Si(100)-p(2×2) (clean, buckled dimers), C atom (bonded to 2 H, C and S) of intact adsorbed BuSH, areal coverage of 0.85 per square nanometer / r2SCAN ΔSCF on r2SCAN+rVV10 geometries (remark: its lab check passed, but had no case like this; less sure, as electrons probably drifted into a level that the hole pulls down) / C 1s core ionization energy (relative to the vacuum level of the surface with no adsorbate, calibrated using one experimental peak) 290.59 eV
tetragonal (P42/nmc) ZrO2 with Ga on 6.25% of the cation sites and compensating vacancies on 1.56% of the O sites, clamped to the polar phase's (111) plane at +2% biaxial strain, in its own lowest orientation, one quasi-random Zr30Ga2O63 cell / r2SCAN+rVV10 (remark: not checked against measurements; the tetragonal cell is distorted, and is tetragonal only on average) / calculated band gap E_g (counting any defect levels) 4.34 eV
unsupported (001) nanosheet of 3 cation layers taken from the θ polymorph of Al2O3 (C2/m), Miller indices referred to a 11.8 × 2.9 × 5.6 Å cell, clean surface / HSE06 on r2SCAN+rVV10 geometries (remark: not checked against measurements; the k-mesh can miss a band edge) / electron affinity χ referenced to the bulk CBM on the side with the higher vacuum level 2.55 eV / electron affinity E_vac − E_C (bulk E_C, lower of the two faces' vacuum levels) 1.89 eV
Cu(P(CH3)3)Cp adsorbed on Cu(111) / optB88-vdW//rev-vdW-DF2 (remark: the same calculation in rev-vdW-DF2 missed its lab check) / formation energy (against Cu(P(CH3)3)Cp(g)) -1.39 eV / formation energy referenced to solid Cu and gas-phase CH4, PH3 and H2 6.31 eV